DFT results

formula	symmetry	case	theory	remark	result
MnCr₂GeSe₆	R3, No. 146	-	MACE-MPA-0 (machine-learned potential)	without LO-TO splitting	highest Γ-point phonon frequency 204 cm⁻¹
K₃Ag₃SbAs	R3m, No. 160	-	LDA	-	median of the optical transition energies 2.714 eV
VCuO2	P63/mmc	on the lattice of ScCuO2	r2SCAN	-	highest spin magnetic moment among all atomic sites 1.891 μ_B
Sc₂Ni₉Ga	P4/mmm, No. 123	biaxially strained by +1.2% in the (001) plane	HSE06	doubtful: the cell isn't fully relaxed	volume 12.4 Å^3/atom
TiVSn₂S₈	P2/m, No. 10	(001) biaxial strain, ε∥ = +2%, ε⊥ = 0	r²SCAN+D3(BJ)	-	mean distance to the closest neighbouring atom 2.451 Å; distance from sulfur to the closest atom in its first coordination shell 2.412 Å; distance from sulfur to the furthest atom in its first coordination sphere 2.577 Å
Ta₄CrFe₃	I4/mmm, No. 139	I4/mmm configuration, 50% heteroatomic pairs	r2SCAN	doubtful	total energy with respect to the P4/mmm-ordered phase 5.263 meV per atom
LaRuCrSi₂	I4̄m2, No. 119	-	PBEsol	-	volume 17.3 Å^3/atom
Ru₂Pt₂PdMn₂Ni	C2/m, No. 12	using the Fe₂Pt₂PdMn₂Ni cell parameters	PET-OMat-S (machine-learned potential)	-	GH 99.75 GPa; E_VRH 260.3 GPa; νH 0.305; longitudinal acoustic velocity (polycrystalline average) 5.207 km s⁻¹; vt (polycrystal) 2.759 km s⁻¹; Debye temperature ΘD from the average sound velocity 383.3 K
Sr₃Sc₂O₆	I4/mmm, No. 139	-	r2SCAN	-	hole effective mass (harmonic mean over directions) 1.300 m_e
TaPt₃Se₈	C2/m, No. 12	-	LDA	-	theoretical energy band gap 0.00 eV
Au₂AlInO₄	R3̄m, No. 166	using the Au₂AlGaO₄ cell parameters	r2SCAN	-	mean distance to the closest neighbouring atom 1.993 Å; mean In-site bond distance (CN = 6) 2.077 Å
C₆H₅NSe₃	P2₁/m, No. 11	under 1 GPa	DD-PBE0	-	theoretical Eg (direct) 1.607 eV